GW (G0W0@r2SCAN) gives lead tin sulfide (Pb7SnS8) [No. 225] a theoretical band gap E_g of 0.19 eV.
PBEsol+DMFT gives NbRhCoNi3 [R3m] (remark: not the ground state) a theoretical band gap E_g of 0.00 eV.
hybrid DFT (HSE06) gives barium gold arsenide (Ba2AuAs) [No. 225] a theoretical band gap E_g of 0.92 eV.
DFT (LDA) predicts that tin lead oxide (Sn3Pb5O12) [No. 1] (under biaxial strain of +0.5% in the (001) plane) has a theoretical band gap E_g of 0.79 eV.